DFT results

At the r2SCAN level, Ga on Sn's site next to N on O's site in rutile SnO2 (P42/mnm) (charge +4, C1 symmetry, local vibrational mode: the 3rd highest of 4 found about its light atoms) (remark: may lie within the host's longitudinal optical band) shows a share of the mode's kinetic energy (on an O 1.26 Å from the defect's N) of 0.42, a share of the mode's kinetic energy (on an O 1.27 Å from the defect's N) of 0.42 and a share of the mode's kinetic energy (on the defect's N) of 0.15.
At the r2SCAN level, a Mg–Si defect pair (Mg_Ga–Si_Ga) in wurtzite gallium(III) nitride (P6_3mc, no. 186) (charge 0, C1 symmetry, local vibrational mode: the 8th highest of 9, in a phonon gap) shows a share of the mode's kinetic energy (on the defect's Si) of 0.42, a share of the mode's kinetic energy (on an N 1.79 Å from the defect's Si, the higher in share of 2 such) of 0.12, a share of the mode's kinetic energy (on an N 1.78 Å from the defect's Si) of 0.09, a share of the mode's kinetic energy (on an N 1.79 Å from the defect's Si, the lower in share of 2 such) of 0.04, a share of the mode's kinetic energy (on an N 1.74 Å from the defect's Si) of 0.03 and a share of the mode's kinetic energy (on a nearby Mg) of 0.03.
At the r2SCAN level, a C–P defect pair (C_P–P_In) in zinc blende indium(III) phosphide (F-43m, no. 216) (charge -1, C3v symmetry, local vibrational mode: the 4th highest of 6, in a phonon gap) shows a share of the mode's kinetic energy (on an In 2.34 Å from the defect's C, the 2nd highest in share of 3 such) of 0.03, a share of the mode's kinetic energy (on an In 2.34 Å from the defect's C, the 3rd highest in share of 3 such) of 0.03 and an angle of the motion from a ⟨111⟩ direction (for the defect's P) of 1 degrees.
According to r2SCAN, a N–Si defect pair (N_C–Si_C) in cubic diamond (carbon) (charge -1, Cs symmetry, local vibrational mode: the highest of 2) has a share of the mode's kinetic energy (on the defect's N) of 0.47, a share of the mode's kinetic energy (on a C 1.38 Å from the defect's N, the higher in share of 2 such) of 0.26, a share of the mode's kinetic energy (on a C 1.38 Å from the defect's N, the lower in share of 2 such) of 0.20 and an angle of the motion from a ⟨110⟩ direction (for the defect's N) of 4 degrees.
At the r2SCAN level, a C–Mg defect pair (C_O–Mg_Hf) in polar orthorhombic hafnia (Pca2_1, no. 29) (charge +4, at a 4-fold site of O, C1 symmetry, local vibrational mode: the highest of 4, mainly a stretch of O-C) shows a share of the mode's kinetic energy (on the defect's C) of 0.71, a share of the mode's kinetic energy (on an O 1.27 Å from the defect's C) of 0.23, a share of the mode's kinetic energy (on an O 1.30 Å from the defect's C, the higher in share of 2 such) of 0.03 and a share of the mode's kinetic energy (on an O 1.30 Å from the defect's C, the lower in share of 2 such) of 0.02.
According to r2SCAN, a Na–H defect pair (Na_Sn–H_i) in romarchite (stannous oxide) (charge 0, C1 symmetry, local vibrational mode: the 3rd highest of 3, a bend or wag of H across its bond to O) has a share of the mode's kinetic energy (on the defect's H) of 0.94, a share of the mode's kinetic energy (on an O 0.98 Å from the defect's H) of 0.04 and an angle of the motion from the c axis (for the defect's H) of 56 degrees.
According to r2SCAN, an Al–Li defect pair (Al_Zn–Li_Zn) in wurtzite zinc(II) oxide (P6_3mc, no. 186) (charge 0, Cs symmetry, local vibrational mode: the 7th highest of 10, in a phonon gap) has a share of the mode's kinetic energy (on an O 1.96 Å from the defect's Li, the higher in share of 2 such) of 0.24, a share of the mode's kinetic energy (on an O 1.96 Å from the defect's Li, the lower in share of 2 such) of 0.22, a share of the mode's kinetic energy (on the defect's Li) of 0.13 and a share of the mode's kinetic energy (on a nearby Zn) of 0.06.
According to r2SCAN, Al on Ge's site next to Sb on Ge's site in diamond-cubic Ge (Fd-3m) (at the measured lattice, charge 0, C3v symmetry, local vibrational mode: the 2nd highest of 2, mainly a stretch of Sb-Al) has a share of the mode's kinetic energy (on the defect's Al) of 0.78, a share of the mode's kinetic energy (on a Sb 2.62 Å from the defect's Al) of 0.10, a share of the mode's kinetic energy (on a Ge 2.42 Å from the defect's Al, the highest in share of 3 such) of 0.03, a share of the mode's kinetic energy (on a Ge 2.42 Å from the defect's Al, the 2nd highest in share of 3 such) of 0.03, a share of the mode's kinetic energy (on a Ge 2.42 Å from the defect's Al, the 3rd highest in share of 3 such) of 0.03 and an angle of the motion from a ⟨111⟩ direction (for the defect's Al) of 0 degrees.
According to r2SCAN, a Cl–H defect pair (Cl_S–H_i) in tungstenite (tungsten disulphide) (P6_3/mmc, no. 194) (2H polytype, at the measured lattice, charge -1, Cs symmetry, local vibrational mode: the 3rd highest of 5) has a share of the mode's kinetic energy (on the defect's H) of 0.98 and an angle of the motion from the c axis (for the defect's H) of 78 degrees.
According to r2SCAN, a B–B defect pair (B_Si–B_Si) in 4H-silicon carbide (4H polytype, charge 0, C1 symmetry, local vibrational mode: the 2nd highest of 4, mostly of atoms other than the defect's B and B, in a phonon gap) has a share of the mode's kinetic energy (on a C 1.71 Å from the defect's B) of 0.27, a share of the mode's kinetic energy (on a C 1.72 Å from the defect's B) of 0.17, a share of the mode's kinetic energy (on a C 1.97 Å from the defect's B) of 0.13, a share of the mode's kinetic energy (on a C 1.60 Å from the defect's B) of 0.03 and a share of the mode's kinetic energy (on the defect's B with the shorter distance to its nearest C) of 0.02.
At the r2SCAN level, a Si–H defect pair (Si_Y–H_i) in bixbyite yttria (charge +2, C1 symmetry, local vibrational mode: the highest of 7, mainly a stretch of O-H) shows a share of the mode's kinetic energy (on the defect's H) of 0.94, a share of the mode's kinetic energy (on an O 0.99 Å from the defect's H) of 0.06 and an angle of the motion from a ⟨111⟩ direction (for the defect's H) of 12 degrees.
According to r2SCAN, an Ag–H defect pair (Ag_Cd–H_i) in cubic cadmium telluride (charge 0, C3v symmetry, local vibrational mode: the highest of 2, mainly a stretch of Te-H) has a share of the mode's kinetic energy (on the defect's H) of 0.99 and an angle of the motion from a ⟨111⟩ direction (for the defect's H) of 0 degrees.
At the r2SCAN level, a Be–Te defect pair (Be_Ga–Te_As) in zinc blende gallium(III) arsenide (F-43m, no. 216) (charge 0, C3v symmetry, local vibrational mode: the 2nd highest of 2) shows a share of the mode's kinetic energy (on the defect's Be) of 0.94 and an angle of the motion from a ⟨111⟩ direction (for the defect's Be) of 0 degrees.
According to r2SCAN, N on O's site next to Zr on La's site in hexagonal La2O3 (P-3m1) (charge +3, at a 4-fold site of O, C1 symmetry, local vibrational mode: the only one found about its light atoms, mainly a stretch of O-N) has a share of the mode's kinetic energy (on the defect's N) of 0.54, a share of the mode's kinetic energy (on an O 1.37 Å from the defect's N) of 0.46 and an angle of the motion from the c axis (for the defect's N) of 57 degrees.
According to r2SCAN, Ta on Zr's site next to interstitial H in monoclinic ZrO2 (P21/c) (charge -1, C1 symmetry, local vibrational mode: the 3rd highest of 3) has a share of the mode's kinetic energy (on the defect's H) of 0.87 and a share of the mode's kinetic energy (on a nearby O) of 0.09.
At the r2SCAN level, a Si–Si defect pair (Si_Ga–Si_Ga) in zinc blende gallium(III) phosphide (charge +1, C2v symmetry, local vibrational mode: the 3rd highest of 6, shared by the defect's Si and Si) shows a share of the mode's kinetic energy (on one of the defect's two Si) of 0.28, a share of the mode's kinetic energy (on the other of the defect's two Si) of 0.27, a share of the mode's kinetic energy (on a P 2.28 Å from the defect's Si, the highest in share of 4 such) of 0.08, a share of the mode's kinetic energy (on a P 2.28 Å from the defect's Si, the 2nd highest in share of 4 such) of 0.08, a share of the mode's kinetic energy (on a P 2.32 Å from the defect's Si) of 0.06 and a share of the mode's kinetic energy (on a P 2.29 Å from the defect's Si, the higher in share of 2 such) of 0.05.